Calculated properties

With r2SCAN meta-GGA, we obtain for ScHfN2 (P4/mmm) a net spin moment of 0.00 μ_B/atom.
Calculations on RbMo3S3 (P63/m) with r²SCAN+rVV10 yield a net spin moment of 0.00 μ_B/atom.
With DFT (PBEsol), we obtain for TiPtZn2 (Fm-3m) a net spin moment of 0.00 μ_B/atom.
Calculations on NdPd2O4 (I41/a) with r2SCAN meta-GGA (remark: 4f moments left out) yield a net spin moment of 0.00 μ_B/atom.
With HSE06 hybrid DFT, we obtain for cubic Rb2GeF6 (Fm-3m) a net spin moment of 0.00 μ_B/atom.
With r2SCAN meta-GGA, we obtain for Bi$_{3}$Sc$_{4}$Se (Cmmm, No. 65) a net spin moment of 0.00 μ_B/atom.
With r²SCAN+U, we obtain for CuZnW2O8 (P-1) (remark: the magnetic order is undecided) a net spin moment of 0.08 μ_B/atom.
With r2SCAN meta-GGA, we obtain for Zr$_{2}$PbCaO$_{6}$ (P1, No. 1) a net spin moment of 0.00 μ_B/atom.
With r²SCANh, we obtain for ZnAlON (Pca21) a net spin moment of 0.00 μ_B/atom.
Calculations on Cu4Mo5O17 (P-1) with HSE06 hybrid DFT yield a net spin moment of 0.00 μ_B/atom.
With r²SCAN+rVV10, we obtain for V5Cr (Cmmm) a net spin moment of 0.18 μ_B/atom.
Calculations on CoZrGe$_{2}$ (P4/nmm, No. 129) with r²SCAN+rVV10 yield a net spin moment of 0.00 μ_B/atom.
Calculations on B2 CoTi (Pm$\bar{3}$m, No. 221) with r2SCAN meta-GGA yield a net spin moment of 0.45 μ_B/atom.
With r2SCAN meta-GGA, we obtain for AlNbHf$_{2}$ (Cmcm, No. 63) a net spin moment of 0.00 μ_B/atom.
Calculations on SrNi$_{2}$As$_{2}$O$_{8}$ (R$\bar{3}$, No. 148) with r²SCAN+U yield a net spin moment of 0.00 μ_B/atom.
Calculations on Al$_{4}$La$_{3}$Si$_{6}$ (P$\bar{3}$m1, No. 164) with r2SCAN meta-GGA yield a net spin moment of 0.00 μ_B/atom.
With r2SCAN meta-GGA, we obtain for VTaO$_{4}$ (I4$_{1}$md, No. 109) a net spin moment of 0.33 μ_B/atom.
Calculations on Ti$_{4}$GeN$_{2}$ (Cmcm, No. 63) with DFT (PBEsol) yield a net spin moment of 0.00 μ_B/atom.
Calculations on Y3Sb2Te (I4/mmm) with r2SCAN meta-GGA yield a net spin moment of 0.00 μ_B/atom.
With r2SCAN meta-GGA, we obtain for CuCo$_{2}$Si$_{4}$ (R$\bar{3}$m, No. 166) a net spin moment of 0.00 μ_B/atom.
Calculations on YRbP$_{4}$O$_{12}$ (C2/c, No. 15) with r²SCAN+rVV10 yield a net spin moment of 0.00 μ_B/atom.
With r2SCAN meta-GGA, we obtain for CaMg4Cd2 (P42/mnm) a net spin moment of 0.00 μ_B/atom.
With r²SCAN+rVV10, we obtain for CuDyEuS$_{3}$ (Pnma, No. 62) (remark: 4f moments left out; the magnetic order is undecided) a net spin moment of 0.00 μ_B/atom.
Calculations on HgBe$_{2}$Zr$_{2}$ (Cmmm, No. 65) with r2SCAN meta-GGA yield a net spin moment of 0.00 μ_B/atom.